Simulation summary

formula & space group & system & theory & remark & result \\
\hline
Pd$_{2}$Se$_{3}$ & - & neutral V$_{Pd}$ center in a sheet, 20 atoms/cell & PBEsol & doubtful & net μ$_{spin}$ per cell 0.401 μB; maximum site-projected spin moment 0.050 μB \\
caesium octahydrotriborate & Cmcm, No. 63 & C$_{B}$ center (5-fold site), substitution level 1/18 & r²SCAN & - & net μ$_{spin}$ per cell 1 μB; maximum site-projected spin moment 0.085 μB \\
wolframite-type nickel(II) molybdate & - & Cu$_{Ni}$ center, substitution level 1/4 & r²SCAN & not the ground state & net μ$_{spin}$ per cell 7 μB; maximum site-projected spin moment 1.649 μB \\
copper zinc tin selenide & I-42m, No. 121 & Cr$_{Cu}$ center, substitution level 1/8 & r2SCAN+rVV10 & doubtful: the moment doesn't fit the electron count, so bands are partly filled on this k-mesh & net μ$_{spin}$ per cell 4.631 μB; maximum site-projected spin moment 3.829 μB \\
Li$_{4}$O$_{5}$U & I4/m, No. 87 & P$_{O}$ center (next to 5 Li and 1 U), substitution level 1/20 & r2SCANh & - & net μ$_{spin}$ per cell 1 μB; maximum site-projected spin moment 0.364 μB \\
Al$_{2}$InNP$_{2}$ & I-4m2, No. 119 & neutral V$_{N}$ center, 30 atoms/cell & r²SCAN & doubtful: the moment doesn't fit the electron count, so bands are partly filled on this k-mesh & net μ$_{spin}$ per cell 0.701 μB; maximum site-projected spin moment 0.025 μB \\
Mn3Al10 & P63/mmc & Zn substituting for Mn, 1 in 6 & LDA & doubtful & net μ$_{spin}$ per cell 2.189 μB \\
Ag$_{3}$NO$_{3}$Se & R3c, No. 161 & Ge$_{Se}$ center, substitution level 1/4 & r2SCAN+rVV10 & - & net μ$_{spin}$ per cell 2 μB; maximum site-projected spin moment 0.496 μB \\